Crystal & Space group & System & Theory & Atomic volume [Å³ per atom] \\
\hline
HfZr2GeC4 & P3m1 & - & PBEsol & 15.0 \\
intermetallic HfCo₂Ag & P4/mmm & - & PET-OMat-S (machine-learned potential) & 14.4 \\
Bi3AsS2Se4 & Cm & - & BEEF-vdW & 29.8 \\
scandium indium aluminum nitride Sc₂InAlN₄ & R3̄m & +2% uniaxial strain along [0001] & LDA & 10.7 \\